subsurface O interstitial in Ru(0001), the most weakly bound atom of an adsorbed layer of 10.5 O atoms/nm² (6 per cell), with the others left on the surface, most stable site up to 2.15 Å deep by r2SCAN+rVV10 on rescaled rev-vdW-DF2 geometries (remark: the same calculation in rev-vdW-DF2 missed its lab check on pure metals) -> energy relative to the O adatom 2.42 eV
subsurface interstitial O under the Si-terminated MnP-type RhSi(011) surface, axes b < a < c, the most weakly bound atom of an adsorbed layer of 5.1 O atoms/nm² (4 per cell), with the others left on the surface, most stable site 2.15 to 4.3 Å deep by RPBE on rescaled rev-vdW-DF2 geometries (remark: the same calculation in rev-vdW-DF2 missed its lab check on pure metals; a host atom moved far off its site; reference state: metastable, as a structure with a displaced host atom lies lower) -> energy relative to the O adatom 1.94 eV
O at a subsurface interstitial site of the Ni-terminated δ-phase Ni2Si(100) surface, axes b < a < c, 1.9 O atoms/nm², most stable site up to 2.15 Å deep by r2SCAN+rVV10 on rescaled rev-vdW-DF2 geometries (remark: the same calculation in rev-vdW-DF2 missed its lab check on pure metals; a whole plane shifted sideways, so it may depend on the slab's size) -> energy relative to the O adatom 2.47 eV